Computed values

r2SCAN+rVV10 predicts that C20H22CdN8O6 (P-1) has a ΔHf of -0.14 eV atom⁻¹.
DFT-r2SCAN gives ordered Zr0.5Ti0.5As (P63mc) a ΔHf of -1.19 eV atom⁻¹.
DFT-r2SCAN gives KEuCr2O8 (C2/m) a ΔHf of -2.24 eV atom⁻¹.
r2SCAN+U gives Ba2Np2O7 (Imma) a ΔHf of -3.33 eV atom⁻¹.
DFT-r2SCAN gives Ni5CuB2 (Immm) a ΔHf of -0.14 eV atom⁻¹.
DFT-r2SCAN gives Ti3IrTe6 (R-3) a ΔHf of -0.67 eV atom⁻¹.
DFT-r2SCAN gives Ca2Mg3Rh2 (C2/m) a ΔHf of -0.39 eV atom⁻¹.
DFT-r2SCAN gives TaCrMn4 (F-43m) a ΔHf of 0.11 eV atom⁻¹.
DFT-r2SCAN gives CoIr6B3 (P21/m) a ΔHf of -0.16 eV atom⁻¹.
DFT-r2SCAN predicts that MgFe4Ge6 (I-42m) has a ΔHf of 0.05 eV atom⁻¹.
DFT-r2SCAN gives HfRh2Cu (P4/mmm) a ΔHf of -0.69 eV atom⁻¹.
r2SCAN+U+rVV10 predicts that TlCdMnCl5 (C2/c) has a ΔHf of -1.37 eV atom⁻¹.
DFT-r2SCAN predicts that SrCa3Pd8 (R3m) has a ΔHf of -0.70 eV atom⁻¹.
r2SCAN+rVV10 gives PdAu2Sb6 (P-31m) a ΔHf of -0.09 eV atom⁻¹.
In the lab, MoB2 (P6/mmm) shows a formation enthalpy of -96.2 kJ/mol (hexagonal, 298 K). DFT-r2SCAN gives AlB2-type molybdenum diboride a ΔHf of -0.27 eV atom⁻¹.
DFT-r2SCAN gives KIrO3 (Pn-3) a ΔHf of -1.23 eV atom⁻¹.
r2SCAN+rVV10 gives Cs4TlBi3 (Pmm2) a ΔHf of -0.46 eV atom⁻¹.
DFT-r2SCAN gives Sr2AgAu4Ge3 (P-4m2) a ΔHf of -0.49 eV atom⁻¹.
r2SCAN+rVV10 gives C26H20N2 (C2) a ΔHf of 0.03 eV atom⁻¹.
DFT-r2SCAN gives La4YGa5 (P4/mmm) a ΔHf of -0.63 eV atom⁻¹.
DFT-r2SCAN gives YZnAl (P-6m2) a ΔHf of -0.52 eV atom⁻¹.
DFT-r2SCAN predicts that AcAg2InF8 (P2/m) has a ΔHf of -2.78 eV atom⁻¹.
r2SCAN+rVV10 predicts that Rb2CuBr7 (I4/mmm) has a ΔHf of -0.92 eV atom⁻¹.
r2SCAN+rVV10 gives PrAsTe (Pnma) a ΔHf of -1.44 eV atom⁻¹.